Relaxed structures from a DFT study of these cases:
- atomic B on the Ni/Si-terminated NiSi(010) surface; axes b < a < c, 1.7 B atoms/nm²
- subsurface interstitial B under the Ni/Si-terminated NiSi(010) surface; axes b < a < c, 1.7 B atoms/nm²
- inward diffusion of B at the Ni/Si-terminated NiSi(010) surface; axes b < a < c, 1.7 B atoms/nm²
- outward diffusion of B at the Ni/Si-terminated NiSi(010) surface; axes b < a < c, 1.7 B atoms/nm²
- the transition state for diffusion of B into the Ni/Si-terminated NiSi(010) surface; axes b < a < c, 1.7 B atoms/nm²

They can include metastable forms, forms that only their symmetry keeps from distorting, and reference structures, such as a clean host or a free molecule. Many lattices were held, and may come from another functional. Learned potentials proposed many of the starting structures, and made any amorphous part.

A slab (1 B, 28 Ni and 28 Si atoms), relaxed in rev-vdW-DF2 with the first 16 atoms held:
57
Lattice="7.6088 0 0 -0.6272 7.5829 0 0 0 23.6" pbc="T T F"
Ni 6.301 1.15 5.5
Ni 0.941 2.583 5.5
Si 3.208 2.787 5.5
Si 6.317 3.427 5.5
Ni 2.183 4.942 5.5
Ni 4.431 6.374 5.5
Si 6.699 6.578 5.5
Si 2.199 7.218 5.5
Si 4.782 0.365 7.181
Si 0.283 1.005 7.181
Ni 2.55 1.209 7.181
Ni 4.799 2.641 7.181
Si 0.664 4.156 7.181
Si 3.774 4.796 7.181
Ni 6.041 5 7.181
Ni 0.681 6.433 7.181
Si 3.196 2.791 8.839
Si 6.319 3.417 8.842
Si 6.684 6.581 8.834
Si 2.207 7.211 8.837
Ni 6.285 1.139 8.869
Ni 0.931 2.575 8.878
Ni 2.177 4.934 8.873
Ni 4.421 6.36 8.874
Si 4.753 0.347 10.537
Si 0.285 0.979 10.514
Ni 2.562 1.205 10.528
Ni 4.789 2.638 10.524
Si 0.646 4.178 10.519
Si 3.778 4.781 10.542
Ni 6.045 5.004 10.528
Ni 0.686 6.449 10.512
Ni 0.961 2.59 12.146
Ni 6.263 1.137 12.162
Si 3.233 2.755 12.248
Si 6.311 3.41 12.189
Ni 2.181 4.933 12.199
Ni 4.418 6.366 12.227
Si 6.695 6.57 12.212
Si 2.204 7.207 12.236
Si 0.301 1.04 13.709
Ni 2.595 1.168 13.933
Ni 4.85 2.635 13.949
Si 0.655 4.141 13.86
Si 3.779 4.774 13.877
Ni 6.042 4.97 13.858
Ni 0.64 6.451 13.931
Si 4.829 0.369 13.97
Ni 2.139 4.848 15.41
Ni 6.517 1.048 15.479
Ni 1.001 2.478 15.455
Ni 4.356 6.33 15.473
B 1.009 0.409 15.61
Si 3.252 2.897 15.588
Si 6.497 3.4 15.571
Si 6.608 6.375 15.696
Si 2.193 7.098 15.726

A slab (1 B, 28 Ni and 28 Si atoms), relaxed in rev-vdW-DF2 with the first 16 atoms held:
57
Lattice="7.6088 0 0 -0.6272 7.5829 0 0 0 23.6" pbc="T T F"
Ni 6.301 1.15 5.5
Ni 0.941 2.583 5.5
Si 3.208 2.787 5.5
Si 6.317 3.427 5.5
Ni 2.183 4.942 5.5
Ni 4.431 6.374 5.5
Si 6.699 6.578 5.5
Si 2.199 7.218 5.5
Si 4.782 0.365 7.181
Si 0.283 1.005 7.181
Ni 2.55 1.209 7.181
Ni 4.799 2.641 7.181
Si 0.664 4.156 7.181
Si 3.774 4.796 7.181
Ni 6.041 5 7.181
Ni 0.681 6.433 7.181
Si 3.199 2.791 8.841
Si 6.319 3.414 8.84
Si 6.681 6.588 8.829
Si 2.214 7.205 8.83
Ni 6.289 1.14 8.876
Ni 0.931 2.573 8.875
Ni 2.175 4.931 8.869
Ni 4.422 6.362 8.872
Si 4.773 0.368 10.539
Si 0.282 0.987 10.535
Ni 2.553 1.202 10.506
Ni 4.801 2.647 10.532
Si 0.639 4.155 10.525
Si 3.782 4.781 10.527
Ni 6.05 5.006 10.522
Ni 0.677 6.438 10.491
Ni 6.315 1.135 12.214
Ni 0.921 2.578 12.194
Si 3.178 2.785 12.182
Si 6.325 3.428 12.212
Ni 2.161 4.936 12.153
Ni 4.43 6.367 12.188
Si 6.712 6.574 12.212
Si 2.18 7.213 12.194
Si 4.716 0.367 13.829
Ni 4.785 2.635 13.813
Si 3.775 4.775 13.835
Si 0.302 0.975 13.914
Ni 2.554 1.215 13.881
Si 0.69 4.195 13.9
Ni 6.044 5.003 13.882
Ni 0.706 6.46 13.869
Ni 6.222 1.116 15.356
Ni 0.926 2.576 15.425
Si 6.381 3.372 15.446
Ni 4.371 6.364 15.365
Si 3.196 2.876 15.477
Ni 2.218 4.93 15.472
Si 6.579 6.631 15.632
Si 2.344 7.314 15.716
B 0.783 6.13 16.059

A slab (1 B, 28 Ni and 28 Si atoms), relaxed in rev-vdW-DF2 with the first 16 atoms held:
57
Lattice="7.6088 0 0 -0.6272 7.5829 0 0 0 23.6" pbc="T T F"
Ni 6.301 1.15 5.5
Ni 0.941 2.583 5.5
Si 3.208 2.787 5.5
Si 6.317 3.427 5.5
Ni 2.183 4.942 5.5
Ni 4.431 6.374 5.5
Si 6.699 6.578 5.5
Si 2.199 7.218 5.5
Si 4.782 0.365 7.181
Si 0.283 1.005 7.181
Ni 2.55 1.209 7.181
Ni 4.799 2.641 7.181
Si 0.664 4.156 7.181
Si 3.774 4.796 7.181
Ni 6.041 5 7.181
Ni 0.681 6.433 7.181
Si 3.202 2.793 8.84
Si 6.32 3.416 8.841
Si 6.684 6.583 8.833
Si 2.21 7.201 8.827
Ni 6.289 1.143 8.87
Ni 0.932 2.573 8.87
Ni 2.176 4.927 8.874
Ni 4.423 6.362 8.877
Si 4.769 0.37 10.527
Si 0.28 0.981 10.525
Ni 2.554 1.207 10.498
Ni 4.796 2.649 10.538
Si 0.648 4.155 10.531
Si 3.784 4.779 10.533
Ni 6.057 5 10.528
Ni 0.682 6.436 10.504
Ni 6.285 1.138 12.194
Ni 0.94 2.564 12.187
Si 3.192 2.758 12.214
Si 6.333 3.418 12.207
Ni 2.177 4.936 12.181
Ni 4.447 6.375 12.177
Si 6.724 6.581 12.223
Si 2.196 7.208 12.171
Si 3.828 4.796 13.809
Si 4.738 0.36 13.898
Si 0.273 1.025 13.861
Ni 2.565 1.151 13.894
Ni 4.784 2.653 13.869
Si 0.695 4.143 13.906
Ni 6.099 4.976 13.883
Ni 0.717 6.465 13.907
B 2.523 6.987 15.116
Ni 6.238 1.14 15.387
Ni 2.226 4.993 15.354
Ni 4.4 6.331 15.391
Ni 1.001 2.481 15.508
Si 3.222 2.947 15.524
Si 6.447 3.385 15.519
Si 6.623 6.631 15.553
Si 1.647 0.262 16.135

A slab (1 B, 28 Ni and 28 Si atoms), relaxed in rev-vdW-DF2 with the first 16 atoms held:
57
Lattice="7.6088 0 0 -0.6272 7.5829 0 0 0 23.6" pbc="T T F"
Ni 6.301 1.15 5.5
Ni 0.941 2.583 5.5
Si 3.208 2.787 5.5
Si 6.317 3.427 5.5
Ni 2.183 4.942 5.5
Ni 4.431 6.374 5.5
Si 6.699 6.578 5.5
Si 2.199 7.218 5.5
Si 4.782 0.365 7.181
Si 0.283 1.005 7.181
Ni 2.55 1.209 7.181
Ni 4.799 2.641 7.181
Si 0.664 4.156 7.181
Si 3.774 4.796 7.181
Ni 6.041 5 7.181
Ni 0.681 6.433 7.181
Si 3.188 2.794 8.84
Si 6.32 3.412 8.83
Si 6.679 6.575 8.827
Si 2.211 7.223 8.847
Ni 6.282 1.13 8.873
Ni 0.933 2.575 8.876
Ni 2.18 4.939 8.87
Ni 4.412 6.365 8.87
Si 0.308 0.967 10.483
Ni 4.782 2.642 10.492
Si 0.652 4.178 10.518
Ni 6.031 5.004 10.499
Ni 0.695 6.442 10.5
Si 4.751 0.329 10.573
Ni 2.574 1.205 10.574
Si 3.763 4.832 10.579
Ni 6.297 1.153 12.106
Ni 0.938 2.561 12.121
Si 6.283 3.399 12.147
Si 3.236 2.849 12.205
Ni 2.16 4.925 12.239
Si 6.686 6.553 12.165
Ni 4.413 6.412 12.34
Si 2.194 7.198 12.271
Si 0.329 0.928 13.71
Ni 2.596 1.309 13.787
Si 0.578 4.014 13.847
Ni 6.013 4.947 13.783
Ni 0.601 6.334 13.842
Ni 4.737 2.812 14.015
Si 5.141 0.656 14.055
Si 3.724 4.858 14.094
Ni 2.909 6.818 14.685
B 4.967 6.428 14.931
Ni 0.897 2.32 15.461
Ni 1.809 4.813 15.51
Ni 6.897 0.315 15.625
Si 3.058 2.915 15.551
Si 6.453 3.271 15.586
Si 1.668 0.081 15.814
Si 6.805 5.698 15.867

A slab (1 B, 28 Ni and 28 Si atoms), relaxed in rev-vdW-DF2 with the first 16 atoms held:
57
Lattice="7.6088 0 0 -0.6272 7.5829 0 0 0 23.6" pbc="T T F"
Ni 6.301 1.15 5.5
Ni 0.941 2.583 5.5
Si 3.208 2.787 5.5
Si 6.317 3.427 5.5
Ni 2.183 4.942 5.5
Ni 4.431 6.374 5.5
Si 6.699 6.578 5.5
Si 2.199 7.218 5.5
Si 4.782 0.365 7.181
Si 0.283 1.005 7.181
Ni 2.55 1.209 7.181
Ni 4.799 2.641 7.181
Si 0.664 4.156 7.181
Si 3.774 4.796 7.181
Ni 6.041 5 7.181
Ni 0.681 6.433 7.181
Si 3.197 2.79 8.841
Si 6.323 3.413 8.833
Si 6.681 6.587 8.827
Si 2.206 7.212 8.84
Ni 6.289 1.142 8.877
Ni 0.934 2.571 8.87
Ni 2.173 4.933 8.869
Ni 4.417 6.366 8.874
Si 4.764 0.375 10.532
Si 0.29 0.992 10.526
Ni 2.558 1.207 10.538
Ni 4.796 2.658 10.529
Si 0.641 4.153 10.524
Si 3.772 4.78 10.53
Ni 6.043 5.002 10.504
Ni 0.678 6.437 10.498
Ni 6.3 1.166 12.176
Ni 0.928 2.567 12.194
Si 3.195 2.803 12.205
Si 6.316 3.453 12.222
Ni 2.162 4.94 12.187
Ni 4.426 6.369 12.178
Si 6.689 6.576 12.171
Si 2.171 7.201 12.214
Si 4.778 0.418 13.807
Si 0.281 0.96 13.897
Ni 2.563 1.195 13.87
Ni 4.767 2.698 13.879
Si 0.681 4.148 13.86
Si 3.757 4.83 13.904
Ni 6.068 5.042 13.905
Ni 0.621 6.443 13.894
B 6.44 6.884 15.116
Ni 6.259 1.116 15.389
Ni 0.933 2.521 15.386
Ni 4.477 6.423 15.356
Si 3.152 2.916 15.512
Ni 2.075 4.995 15.505
Si 2.354 7.247 15.527
Si 6.372 3.357 15.551
Si -0.192 5.453 16.133

A slab (1 B, 28 Ni and 28 Si atoms), relaxed in rev-vdW-DF2 with the first 16 atoms held:
57
Lattice="7.6088 0 0 -0.6272 7.5829 0 0 0 23.6" pbc="T T F"
Ni 6.301 1.15 5.5
Ni 0.941 2.583 5.5
Si 3.208 2.787 5.5
Si 6.317 3.427 5.5
Ni 2.183 4.942 5.5
Ni 4.431 6.374 5.5
Si 6.699 6.578 5.5
Si 2.199 7.218 5.5
Si 4.782 0.365 7.181
Si 0.283 1.005 7.181
Ni 2.55 1.209 7.181
Ni 4.799 2.641 7.181
Si 0.664 4.156 7.181
Si 3.774 4.796 7.181
Ni 6.041 5 7.181
Ni 0.681 6.433 7.181
Ni 0.953 2.536 8.849
Ni 2.194 4.936 8.85
Si 6.645 6.601 8.817
Ni 6.261 1.157 8.869
Si 3.223 2.758 8.884
Si 6.299 3.427 8.866
Ni 4.403 6.38 8.885
Si 2.183 7.231 8.877
Si 0.669 4.141 10.381
Ni 0.616 6.496 10.437
Si 0.262 1.006 10.529
Si 3.794 4.779 10.509
Si 4.758 0.367 10.566
Ni 2.568 1.191 10.638
Ni 4.81 2.654 10.601
Ni 6.064 5.006 10.582
Ni 6.285 1.147 12.235
Ni 0.896 2.511 12.195
Ni 4.432 6.4 12.244
Si 3.149 2.899 12.272
Si 6.366 3.44 12.294
B 2.82 5.004 12.288
Si 6.707 6.665 12.312
Si 2.075 7.026 12.302
Ni 0.722 5.01 12.407
Si 4.758 0.379 13.929
Ni 2.553 1.214 13.854
Ni 4.809 2.649 13.887
Si 0.231 1.116 13.992
Ni 6.096 5.027 13.964
Si 3.837 4.781 14.054
Ni 0.618 6.599 14.268
Si 0.663 4.26 14.466
Ni 4.401 6.414 15.545
Ni 6.175 1.184 15.553
Si 3.203 2.801 15.603
Ni 0.916 2.468 15.661
Si 6.267 3.417 15.703
Ni 2.333 4.96 15.711
Si 6.579 6.778 15.748
Si 2.313 7.301 15.668

A slab (1 B, 28 Ni and 28 Si atoms), relaxed in rev-vdW-DF2 with the first 16 atoms held:
57
Lattice="7.6088 0 0 -0.6272 7.5829 0 0 0 23.6" pbc="T T F"
Ni 6.301 1.15 5.5
Ni 0.941 2.583 5.5
Si 3.208 2.787 5.5
Si 6.317 3.427 5.5
Ni 2.183 4.942 5.5
Ni 4.431 6.374 5.5
Si 6.699 6.578 5.5
Si 2.199 7.218 5.5
Si 4.782 0.365 7.181
Si 0.283 1.005 7.181
Ni 2.55 1.209 7.181
Ni 4.799 2.641 7.181
Si 0.664 4.156 7.181
Si 3.774 4.796 7.181
Ni 6.041 5 7.181
Ni 0.681 6.433 7.181
Si 6.322 3.396 8.819
Ni 6.295 1.135 8.873
Ni 0.938 2.566 8.86
Si 3.209 2.775 8.852
Ni 2.17 4.926 8.884
Ni 4.42 6.372 8.859
Si 6.706 6.589 8.858
Si 2.173 7.201 8.86
Si 4.755 0.364 10.527
Ni 2.554 1.214 10.549
Ni 4.817 2.633 10.545
Si 0.641 4.118 10.54
Si 3.789 4.75 10.501
Ni 6.024 4.985 10.465
Si 0.287 1.066 10.558
Ni 0.677 6.438 10.602
Si 6.515 6.688 12.049
Ni 2.213 4.898 12.129
Ni 6.3 1.196 12.237
Si 3.218 2.779 12.235
Si 6.35 3.486 12.23
Ni 4.353 6.367 12.217
Ni 0.948 2.603 12.298
Si 2.228 7.289 12.286
B 0.636 6 12.733
Ni 4.823 2.689 13.841
Ni 6.18 5.159 13.845
Si 4.791 0.392 13.933
Si 3.862 4.823 13.931
Si 0.215 1.107 14.015
Ni 2.571 1.236 13.981
Si 0.824 4.347 13.996
Ni 0.699 6.703 14.564
Ni 6.148 1.304 15.542
Ni 0.956 2.683 15.456
Si 6.412 3.558 15.49
Ni 4.47 6.383 15.518
Si 3.294 2.835 15.609
Ni 2.345 4.957 15.581
Si 2.47 7.341 15.815
Si 6.577 6.886 15.904

A slab (1 B, 28 Ni and 28 Si atoms), relaxed in rev-vdW-DF2 with the first 16 atoms held:
57
Lattice="7.6088 0 0 -0.6272 7.5829 0 0 0 23.6" pbc="T T F"
Ni 6.301 1.15 5.5
Ni 0.941 2.583 5.5
Si 3.208 2.787 5.5
Si 6.317 3.427 5.5
Ni 2.183 4.942 5.5
Ni 4.431 6.374 5.5
Si 6.699 6.578 5.5
Si 2.199 7.218 5.5
Si 4.782 0.365 7.181
Si 0.283 1.005 7.181
Ni 2.55 1.209 7.181
Ni 4.799 2.641 7.181
Si 0.664 4.156 7.181
Si 3.774 4.796 7.181
Ni 6.041 5 7.181
Ni 0.681 6.433 7.181
Si 2.203 7.189 8.821
Ni 6.288 1.135 8.883
Ni 0.93 2.581 8.86
Si 3.214 2.797 8.859
Si 6.291 3.409 8.86
Ni 2.177 4.926 8.873
Ni 4.428 6.357 8.859
Si 6.699 6.568 8.851
Si 4.757 0.324 10.54
Si 0.301 0.958 10.5
Ni 2.536 1.195 10.473
Si 0.636 4.156 10.527
Ni 6.043 5.006 10.546
Ni 0.698 6.425 10.544
Ni 4.792 2.646 10.601
Si 3.776 4.855 10.559
Ni 6.334 1.104 12.122
Si 3.029 2.897 12.067
Ni 0.862 2.579 12.218
Ni 2.177 4.985 12.237
Si 6.704 6.565 12.236
Si 2.225 7.275 12.235
Si 6.353 3.506 12.284
Ni 4.434 6.391 12.3
B 4.775 2.218 12.721
Ni 0.696 6.478 13.848
Si 0.354 1.03 13.928
Ni 2.663 1.358 13.854
Si 0.67 4.183 13.941
Si 4.926 0.557 13.982
Si 3.696 4.901 14.02
Ni 6.054 5.025 13.993
Ni 4.79 2.906 14.556
Ni 0.964 2.583 15.523
Ni 2.027 5.093 15.549
Ni 4.433 6.483 15.454
Si 2.279 7.352 15.501
Ni 6.44 1.163 15.577
Si 6.768 6.64 15.605
Si 6.565 3.528 15.802
Si 3.07 3.083 15.911

A slab (1 B, 28 Ni and 28 Si atoms), relaxed in rev-vdW-DF2 with the first 16 atoms held:
57
Lattice="7.6088 0 0 -0.6272 7.5829 0 0 0 23.6" pbc="T T F"
Ni 6.301 1.15 5.5
Ni 0.941 2.583 5.5
Si 3.208 2.787 5.5
Si 6.317 3.427 5.5
Ni 2.183 4.942 5.5
Ni 4.431 6.374 5.5
Si 6.699 6.578 5.5
Si 2.199 7.218 5.5
Si 4.782 0.365 7.181
Si 0.283 1.005 7.181
Ni 2.55 1.209 7.181
Ni 4.799 2.641 7.181
Si 0.664 4.156 7.181
Si 3.774 4.796 7.181
Ni 6.041 5 7.181
Ni 0.681 6.433 7.181
Si 3.205 2.792 8.844
Si 6.328 3.409 8.834
Si 6.687 6.585 8.838
Si 2.203 7.197 8.828
Ni 6.298 1.139 8.88
Ni 0.934 2.575 8.871
Ni 2.17 4.923 8.871
Ni 4.42 6.361 8.862
Si 4.768 0.357 10.529
Si 0.304 1.017 10.543
Ni 2.564 1.209 10.498
Ni 4.804 2.653 10.537
Si 3.771 4.774 10.531
Ni 6.041 4.994 10.497
Ni 0.677 6.43 10.515
Si 0.663 4.142 10.563
Ni 6.292 1.157 12.149
Si 3.199 2.786 12.21
Si 6.367 3.467 12.216
Ni 2.194 4.921 12.215
Ni 4.399 6.333 12.197
Si 6.632 6.573 12.153
Si 2.196 7.199 12.169
Ni 0.934 2.599 12.275
Ni 0.615 6.475 13.703
Si 4.719 0.365 13.812
Ni 2.554 1.177 13.816
Ni 4.86 2.654 13.773
Si 0.242 0.964 13.863
Si 3.815 4.737 13.949
Ni 6.099 4.982 13.966
Si 0.969 4.287 14.113
Ni 6.165 1.095 15.425
Ni 1.009 2.445 15.39
Si 6.525 3.303 15.404
Ni 4.324 6.401 15.431
B 3.409 0.228 15.567
Si 6.7 6.644 15.558
Si 3.598 2.22 15.783
Ni 2.605 4.295 15.793
Si 1.565 6.276 15.938

A slab (1 B, 28 Ni and 28 Si atoms), relaxed in rev-vdW-DF2 with the first 16 atoms held:
57
Lattice="7.6088 0 0 -0.6272 7.5829 0 0 0 23.6" pbc="T T F"
Ni 6.301 1.15 5.5
Ni 0.941 2.583 5.5
Si 3.208 2.787 5.5
Si 6.317 3.427 5.5
Ni 2.183 4.942 5.5
Ni 4.431 6.374 5.5
Si 6.699 6.578 5.5
Si 2.199 7.218 5.5
Si 4.782 0.365 7.181
Si 0.283 1.005 7.181
Ni 2.55 1.209 7.181
Ni 4.799 2.641 7.181
Si 0.664 4.156 7.181
Si 3.774 4.796 7.181
Ni 6.041 5 7.181
Ni 0.681 6.433 7.181
Si 3.191 2.788 8.829
Si 6.323 3.414 8.833
Si 6.685 6.594 8.832
Si 2.212 7.207 8.836
Ni 6.296 1.136 8.888
Ni 0.925 2.566 8.873
Ni 2.174 4.934 8.865
Ni 4.422 6.369 8.878
Ni 2.559 1.201 10.509
Ni 4.817 2.633 10.503
Si 0.629 4.176 10.507
Si 3.775 4.783 10.53
Ni 6.037 5.015 10.506
Ni 0.671 6.449 10.511
Si 4.803 0.36 10.57
Si 0.273 1.004 10.587
Si 3.203 2.757 12.121
Ni 0.911 2.624 12.159
Si 6.328 3.425 12.18
Ni 2.161 4.923 12.165
Ni 4.416 6.36 12.221
Si 6.686 6.578 12.208
Si 2.204 7.2 12.168
Ni 6.332 1.121 12.327
Ni 4.847 2.682 13.81
Si 3.755 4.737 13.834
Si 0.609 4.132 13.93
Ni 6.057 4.984 13.855
Ni 0.649 6.41 13.873
Si 4.619 0.375 13.967
B 2.534 0.486 14.005
Si 0.51 1.169 14.038
Ni 2.414 2.523 14.28
Ni 6.269 1.139 15.316
Ni 2.153 4.901 15.425
Si 6.619 6.709 15.401
Ni 4.424 6.2 15.454
Si 6.023 3.471 15.699
Ni 0.534 2.824 15.755
Si 2.319 7.137 15.794
Si 3.638 3.354 16.07

A slab (1 B, 28 Ni and 28 Si atoms), relaxed in rev-vdW-DF2 with the first 16 atoms held:
57
Lattice="7.6088 0 0 -0.6272 7.5829 0 0 0 23.6" pbc="T T F"
Ni 6.301 1.15 5.5
Ni 0.941 2.583 5.5
Si 3.208 2.787 5.5
Si 6.317 3.427 5.5
Ni 2.183 4.942 5.5
Ni 4.431 6.374 5.5
Si 6.699 6.578 5.5
Si 2.199 7.218 5.5
Si 4.782 0.365 7.181
Si 0.283 1.005 7.181
Ni 2.55 1.209 7.181
Ni 4.799 2.641 7.181
Si 0.664 4.156 7.181
Si 3.774 4.796 7.181
Ni 6.041 5 7.181
Ni 0.681 6.433 7.181
Si 3.194 2.792 8.829
Ni 6.283 1.14 8.877
Ni 0.929 2.538 8.853
Si 6.309 3.434 8.863
Ni 2.189 4.958 8.865
Ni 4.421 6.374 8.888
Si 6.691 6.573 8.863
Si 2.172 7.224 8.871
Si 0.712 4.135 10.405
Si 4.734 0.373 10.536
Ni 2.528 1.235 10.546
Ni 4.772 2.656 10.513
Si 0.259 1.024 10.564
Si 3.764 4.794 10.555
Ni 6.065 5.013 10.618
Ni 0.652 6.429 10.619
Ni 6.247 1.173 12.228
Ni 0.895 2.658 12.231
Si 6.122 3.357 12.248
Ni 2.144 4.947 12.23
Ni 4.377 6.378 12.228
Si 6.594 6.733 12.238
Si 2.221 7.27 12.243
Si 3.191 2.785 12.253
B 0.06 4.809 12.289
Ni 0.631 6.415 13.825
Si 0.277 1.039 13.925
Ni 2.538 1.224 13.93
Si 3.775 4.8 13.937
Ni 6.077 4.991 13.852
Si 4.748 0.384 13.956
Ni 4.762 2.661 13.988
Si 0.75 4.125 14.144
Ni 6.278 1.116 15.486
Ni 4.403 6.357 15.467
Ni 0.921 2.486 15.577
Si 6.379 3.406 15.607
Ni 2.223 4.953 15.561
Si 6.668 6.639 15.563
Si 2.214 7.212 15.586
Si 3.169 2.858 15.653

A slab (1 B, 28 Ni and 28 Si atoms), relaxed in rev-vdW-DF2 with the first 16 atoms held:
57
Lattice="7.6088 0 0 -0.6272 7.5829 0 0 0 23.6" pbc="T T F"
Ni 6.301 1.15 5.5
Ni 0.941 2.583 5.5
Si 3.208 2.787 5.5
Si 6.317 3.427 5.5
Ni 2.183 4.942 5.5
Ni 4.431 6.374 5.5
Si 6.699 6.578 5.5
Si 2.199 7.218 5.5
Si 4.782 0.365 7.181
Si 0.283 1.005 7.181
Ni 2.55 1.209 7.181
Ni 4.799 2.641 7.181
Si 0.664 4.156 7.181
Si 3.774 4.796 7.181
Ni 6.041 5 7.181
Ni 0.681 6.433 7.181
Si 3.202 2.791 8.841
Si 6.332 3.406 8.824
Si 6.686 6.596 8.832
Si 2.205 7.197 8.828
Ni 6.295 1.142 8.886
Ni 0.937 2.569 8.862
Ni 2.171 4.923 8.873
Ni 4.418 6.362 8.871
Si 4.755 0.379 10.514
Si 0.306 1.023 10.547
Ni 2.552 1.204 10.51
Ni 4.806 2.661 10.537
Si 0.673 4.142 10.545
Si 3.755 4.781 10.543
Ni 6.046 4.994 10.47
Ni 0.679 6.434 10.505
Ni 6.307 1.144 12.145
Ni 4.418 6.363 12.137
Si 3.169 2.766 12.164
Si 6.398 3.474 12.205
Si 6.667 6.558 12.156
Si 2.168 7.208 12.205
Ni 0.924 2.641 12.319
Ni 2.135 4.92 12.272
Ni 4.846 2.6 13.685
B 0.616 4.314 13.683
Si 3.921 4.708 13.74
Si 4.777 0.358 13.807
Ni 0.619 6.4 13.807
Si 0.273 0.954 13.855
Ni 2.544 1.22 13.899
Ni 6.189 4.92 13.982
Ni 0.791 2.833 15.043
Ni 2.114 4.895 15.079
Ni 4.364 6.257 15.296
Ni 6.254 1.148 15.352
Si 3.178 2.906 15.423
Si 2.296 7.128 15.389
Si 6.561 6.723 15.537
Si 5.743 3.308 15.753
Si 0.064 4.772 16.124
